Simulation summary

Crystal; Symmetry; Case; Theory; Result
SrCa3Zn; Cm; (010) surface, 6.2 Å film; r2SCAN meta-GGA; "average distance from each atom to its closest neighbor 3.146 Å; separation of the film's two opposite outermost atomic planes 5.010 Å; shortest interatomic distance 2.494 Å"
NiCo2Ir; -; (11-20) thin film, ≈8 Å thick, Co → Rh substitution at the outermost Co sites; DFT (PBEsol); "average distance from each atom to its closest neighbor 2.433 Å; thickness d from the bottommost to the topmost atom 6.486 Å; minimum distance d_min from a substitution site to any atom in the rest of the slab 2.478 Å"
Sn3Pd2PtY3(10-10) surface; P-62m; 12.9 Å thick film; r2SCAN meta-GGA; "average distance from each atom to its closest neighbor 2.823 Å; separation of the film's two opposite outermost atomic planes 11.34 Å; shortest interatomic distance 2.721 Å"
In5Rh2Ba; -; (010) thin film, ≈8-Å-thick layer with the outermost In substituted by Zn, indices in the ordered crystal's lattice basis; DFT (PBEsol); "average distance from each atom to its closest neighbor 2.668 Å; thickness d from the bottommost to the topmost atom 6.238 Å; minimum distance d_min from a substitution site to any atom in the rest of the slab 2.492 Å"
Ti2GaN; P63/mmc; (10-10) surface, 7.7 Å film; r2SCAN meta-GGA; "average distance from each atom to its closest neighbor 2.201 Å; separation of the film's two opposite outermost atomic planes 6.949 Å; shortest interatomic distance 2.023 Å"
HgCdMgS3; -; (010) thin film, film thickness ca. 8 Å, Miller indices {100} in the underlying tetragonal lattice, Te substitution at the outermost S positions; DFT (PBEsol); "average distance from each atom to its closest neighbor 2.524 Å; thickness d from the bottommost to the topmost atom 7.684 Å; minimum distance d_min from a substitution site to any atom in the rest of the slab 2.690 Å"
Nb2Zr3N5(100) surface; C2/m; 4.6 Å thick film; r2SCAN meta-GGA; "average distance from each atom to its closest neighbor 2.038 Å; separation of the film's two opposite outermost atomic planes 3.461 Å; shortest interatomic distance 1.983 Å"
fcc Ag(311) surface; -; 12.2 Å thick film; r2SCAN meta-GGA; "average distance from each atom to its closest neighbor 2.848 Å; separation of the film's two opposite outermost atomic planes 10.93 Å; shortest interatomic distance 2.822 Å"
SnTe2(0001) surface; P-3m1; 5.7 Å thick film; DFT (PBEsol); "average distance from each atom to its closest neighbor 2.994 Å; separation of the film's two opposite outermost atomic planes 3.387 Å; shortest interatomic distance 2.994 Å"
CrV11(010) surface; Cmmm; 6.3 Å thick film; r2SCAN meta-GGA; "average distance from each atom to its closest neighbor 2.493 Å; separation of the film's two opposite outermost atomic planes 4.128 Å; shortest interatomic distance 2.461 Å"
Ta3CSe3; R-3; atomically thin sheet, 2L; r2SCAN+D3(BJ); "average distance from each atom to its closest neighbor 2.344 Å; thickness d from the bottommost to the topmost atom 14.99 Å; mean spacing of neighbouring layers 9.085 Å"
PtNbGe(010) surface; Pnma; 7.9 Å thick film; r2SCAN meta-GGA; "average distance from each atom to its closest neighbor 2.517 Å; separation of the film's two opposite outermost atomic planes 6.481 Å; shortest interatomic distance 2.443 Å"
CsAlSe2; Ama2; (110) surface, 11.0 Å film; HSE06 hybrid DFT; "average distance from each atom to its closest neighbor 2.635 Å; shortest interatomic distance 2.206 Å"
V2Ta3C5(110) surface; I4/mmm; 8.7 Å thick film; r2SCAN meta-GGA; "average distance from each atom to its closest neighbor 2.067 Å; separation of the film's two opposite outermost atomic planes 6.677 Å; shortest interatomic distance 1.932 Å"
Ta3Al; -; (010) film, about 10 Å thick (on the ordered crystal's own axes), with Si for the outermost Al; DFT (PBEsol); "average distance from each atom to its closest neighbor 2.738 Å; thickness d from the bottommost to the topmost atom 7.046 Å; minimum distance d_min from a substitution site to any atom in the rest of the slab 2.761 Å"
PdPtSe4; C2/m; atomically thin sheet, 2L; r2SCAN+D3(BJ); "average distance from each atom to its closest neighbor 2.504 Å; thickness d from the bottommost to the topmost atom 7.859 Å; mean spacing of neighbouring layers 5.215 Å"
ordered CdS0.5Se0.5(110) surface; I41/amd; 5.9 Å thick film; r2SCAN meta-GGA; "average distance from each atom to its closest neighbor 2.706 Å; separation of the film's two opposite outermost atomic planes 4.017 Å; shortest interatomic distance 2.659 Å"
CuIrBa(100) surface; C2/m; 5.3 Å thick film; r2SCAN meta-GGA; "average distance from each atom to its closest neighbor 2.669 Å; separation of the film's two opposite outermost atomic planes 3.291 Å; shortest interatomic distance 2.456 Å"
U2SbAsSe2; P21/m; (010) surface, 6.0 Å film; DFT (PBEsol); "average distance from each atom to its closest neighbor 2.806 Å; separation of the film's two opposite outermost atomic planes 4.303 Å; shortest interatomic distance 2.738 Å"
Ga5Cu2Ba(010) surface; Immm; 7.1 Å thick film; r2SCAN meta-GGA; "average distance from each atom to its closest neighbor 2.556 Å; separation of the film's two opposite outermost atomic planes 5.941 Å; shortest interatomic distance 2.345 Å"
Ni2Hf2Mg(100) surface; P4/mbm; 7.2 Å thick film; r2SCAN meta-GGA; "average distance from each atom to its closest neighbor 2.563 Å; separation of the film's two opposite outermost atomic planes 5.698 Å; shortest interatomic distance 2.512 Å"
Sn2RhLa(100) surface; Cmcm; 11.3 Å thick film; r2SCAN meta-GGA; "average distance from each atom to its closest neighbor 2.765 Å; separation of the film's two opposite outermost atomic planes 9.684 Å; shortest interatomic distance 2.545 Å"
GdSr2O4(100) surface; Pbam; 12.2 Å thick film; DFT (PBEsol); "average distance from each atom to its closest neighbor 2.278 Å; separation of the film's two opposite outermost atomic planes 11.36 Å; shortest interatomic distance 2.094 Å"
SnPd3Mg2(10-10) surface; P-3m1; 11.7 Å thick film; r2SCAN meta-GGA; "average distance from each atom to its closest neighbor 2.675 Å; separation of the film's two opposite outermost atomic planes 10.27 Å; shortest interatomic distance 2.558 Å"